DFT results

Formula  System  Functional  Remark  Result
the aqueous oxidation of the Si-Ge bond of Si(GeH3)(OH)2-GeH3 (a cluster model of SiGe) by Cl2  3 further explicit waters, etchant at 1 mol/L, one-step oxidation  ωB97M-V/SMD//B3LYP-D4  this method missed its lab check; ωB97M-V's barriers for Ge and SiGe are far above those from measured etch rates  free energy of activation ΔG_act (25 °C, max. rise from reactants or any prior minimum) 78.0 kJ mol⁻¹; common logarithm of the transition-state theory (TST) rate per bond per second in 1 molar etchant at 25 °C -0.9; per-bond log_10(k_TST/L mol⁻¹ s⁻¹) at 25 °C in the dilute limit -0.9
clean C54 TiSi2(001) surface  intact adsorbed ZnEt2, surface concentration Γ = 0.64 nm⁻²  r2SCAN on r2SCAN+rVV10 geometries  the thin slab distorts; the surface is metastable, as it has a lower form  work function (WF) of the surface with the adsorbed species 3.66 eV
the gas-phase dissociation TaOCl2⁻ → TaOCl⁻ + Cl  -  ωB97M-V//ωB97X-D3(BJ)  not checked against measurements  fragmentation energy at 0 K 5.31 eV
TS1 for Si–O cleavage by HF in the SiO2 cluster model SiF3-OSi(OH)2F in aqueous solution  3 further explicit waters, etchant at 1 mol/L, associative path; at this point: Si-F forms and H transfer  B3LYP-D4/C-PCM  -  d(Si–O) for the bond to the leaving group 1.594 Å; magnitude of the unstable-mode frequency 189 cm-1; r(Si–F, forming) 2.322 Å; angle of the bond being formed to the leaving-group bond 82 °
initially bare Ru(10-10), after adsorbing 8.7 O per nm²  reaction 1/2 O2(g) → O(surface), 0.92 nm² cell  RPBE//r2SCAN+rVV10  r2SCAN+rVV10 missed its lab check; r2SCAN+rVV10's magnetism here may be an artefact  average reaction energy from zero to this coverage -2.26 eV; mean reaction energy between 6.5 nm⁻² and this coverage -2.13 eV
gaseous CH3CCl3  name: 1,1,1-trichloroethane  binary-encounter-Bethe (BEB) theory on Hartree-Fock orbitals with an ωB97M-V threshold  -  σ_max (total electron-impact ionization) 13.4 Å²
the gas-phase reaction CoCp(CO) + cyclo[NHSiH2NHSiH2] → CoH(cyclo[NSiH2NHSiH2])Cp(CO)  second reactant: a molecular model of a silazane ring of two Si; surface modeled: silicon nitride  PW6B95-D3(BJ)//ωB97X-D3(BJ)  not checked against measurements; a structure keeps a stray imaginary mode  transition-state enthalpy relative to the separated reactants at 298 K for the triplet pathway 124.6 kJ mol⁻¹
P substituting for Al at the coincidence interface of RhAl(110) with O-terminated α-quartz SiO2(0001)  one solute atom per 1.25 nm², matched at 10:6 surface cells, rotated by 0°, SiO2 strained by 0.9% and -1.1%  RPBE  the same calculation in r2SCAN missed its lab check; an idealized interface, with no sites tried inside the SiO2; the partner has distorted; the conductor would break within itself first; the fracture surfaces are metastable; the bare oxygen-rich face may have a lower form  Rice-Wang embrittlement energy per solute atom, signed negative for embrittlers and positive for cohesion enhancers, solute ending up on the RhAl fracture surface -1.87 eV